CuAsO4 (C2/c) | r2SCAN+U | lattice thermal conductivity along a at 300 K by the Boltzmann equation in r2SCAN+U: 17.90 W/(m K) | lattice thermal conductivity along b at 300 K by the Boltzmann equation in r2SCAN+U: 6.90 W/(m K) | lattice thermal conductivity along c at 300 K by the Boltzmann equation in r2SCAN+U: 11.78 W/(m K) | lattice thermal conductivity in its best direction at 300 K by the Boltzmann equation in r2SCAN+U: 18.09 W/(m K) | free path beyond which half of the heat is carried at 300 K by the Boltzmann equation in r2SCAN+U: 50.3 nm | mean lattice thermal conductivity with one isotope of each element at 300 K by the Boltzmann equation in r2SCAN+U: 12.12 W/(m K)
manganese(II) orthogermanate (Fd-3m, no. 227) | r2SCAN+U (remark: without scattering by spins) | lattice thermal conductivity along a at 300 K by the Boltzmann equation in r2SCAN+U: 10.80 W/(m K) | lattice thermal conductivity along b at 300 K by the Boltzmann equation in r2SCAN+U: 10.80 W/(m K) | lattice thermal conductivity along c at 300 K by the Boltzmann equation in r2SCAN+U: 10.80 W/(m K) | lattice thermal conductivity in its best direction at 300 K by the Boltzmann equation in r2SCAN+U: 10.80 W/(m K) | mean lattice thermal conductivity with one isotope of each element at 300 K by the Boltzmann equation in r2SCAN+U: 10.85 W/(m K)
CuFeO3 (R-3) | r2SCAN+U (remark: without scattering by spins) | lattice thermal conductivity along a at 300 K by the Boltzmann equation in r2SCAN+U: 14.62 W/(m K) | lattice thermal conductivity along b at 300 K by the Boltzmann equation in r2SCAN+U: 14.62 W/(m K) | lattice thermal conductivity along c at 300 K by the Boltzmann equation in r2SCAN+U: 16.37 W/(m K) | lattice thermal conductivity in its best direction at 300 K by the Boltzmann equation in r2SCAN+U: 16.37 W/(m K) | mean lattice thermal conductivity with one isotope of each element at 300 K by the Boltzmann equation in r2SCAN+U: 15.30 W/(m K)
CuMg2V2O8 (P2_1/c, no. 14) | r2SCAN+U (remark: without scattering by spins) | lattice thermal conductivity along a at 300 K by the Boltzmann equation in r2SCAN+U: 7.07 W/(m K) | lattice thermal conductivity along b at 300 K by the Boltzmann equation in r2SCAN+U: 7.18 W/(m K) | lattice thermal conductivity along c at 300 K by the Boltzmann equation in r2SCAN+U: 5.99 W/(m K) | lattice thermal conductivity in its best direction at 300 K by the Boltzmann equation in r2SCAN+U: 7.18 W/(m K) | mean lattice thermal conductivity with one isotope of each element at 300 K by the Boltzmann equation in r2SCAN+U: 6.61 W/(m K)